An H atom (of a hydroxyl; nearest O at 0.972 and 2.63 Å; its O has Zn at 2.02 Å (which has 4 O), Zn at 2.06 Å (4 O), Zn at 2.10 Å (4 O)) at interstitial H (charge -1; as a hydroxyl; nearest metals Zn at 2.4 Å, Zn at 2.5 Å, Zn at 2.6 Å, In at 3.3 Å and Ga at 3.4 Å) in amorphous InGaZnO4 with a low mass density of 5.53 g cm⁻³ was studied in r2SCAN (remark: such values missed their lab check, which had only other elements; a learned potential made the glass; it may ionize in a larger cell; metals trap two of the electrons, and in HSE06 such forms are almost never as stable as charge +1; includes a lasting rearrangement of the glass), where its ²H NMR quadrupolar coupling parameter C_Q equals 0.283 MHz and its quadrupolar asymmetry equals 0.02.